Calculations on the gas-phase reaction Ta(OH)3Cl2 + H2O → Ta(OH)4Cl + HCl with ωB97X-D3(BJ) yield a Ta-O distance (new bond in the first product) of 1.90 Å, a Ta-O Mayer bond order (new bond in the first product) of 1.17, a Hirshfeld charge on the Ta in the first product of 0.84 e, a H-Cl distance (new bond in the second product) of 1.28 Å and a H-Cl Mayer bond order (new bond in the second product) of 0.99.